First-principles data

Task: estimate the r2SCAN+rVV10 result for MoO2Cl2 adsorbed on a full inhibitor layer of acetylacetone (enol) (bound by Hacac + NH2* → C5H7O2* + NH3; 3.4 per nm²) on a-Si3N4 surface bearing 4.3 NH2 groups and 4.3 NH groups per nm² (1.16 nm² cell) (remark: one patch of a glass that a learned potential made; the slab has a lower form).
Answer: smallest separation between an Mo atom of the molecule and an O atom of an inhibitor 2.17 Å, h(Mo) of the precursor above the uppermost heavy atom of the unperturbed layer 1.1 Å and adsorbate net charge from Bader analysis -0.14 e